Simulation summary

reaction NiCp2* → Ni(Cp)* + (Cp)* on Si-terminated NiSi2(111) / RPBE//rev-vdW-DF2 (remark: DFT didn't follow the whole path) / activation barrier from the adsorbed reactant: 0.68 eV / energy of the transition state relative to the gas-phase reactant: 0.57 eV
the reaction SiC* → C* + Si* on Ir(211) / r2SCAN+rVV10//rev-vdW-DF2 (remark: the same calculation in rev-vdW-DF2 missed its lab check) / activation barrier from the adsorbed reactant: 0.42 eV
H loss from cyclo[C(C)CCHCHCHCH]* to the surface, giving cyclo[C(C)CCCHCHCH]* + H*, on Ru(10-15) / RPBE//rev-vdW-DF2 / activation barrier from the adsorbed reactant: 1.25 eV
the reaction SiH* → H* + Si* on Rh(211) precovered with 20.6 Si per nm², 1.07 nm² cell / RPBE//rev-vdW-DF2 (remark: the surface itself rearranges; the layer rearranges into a lower form than its reference; the layer has a lower arrangement that the search missed; the barrier may be too high, as the path starts above the reactants' lowest state; counts from the reactant's rearranged layer; the top may be too high, as its layer is in a higher form than the reactant's; a lower path, on which other bonds change too, may exist) / activation barrier from the adsorbed reactant: 1.35 eV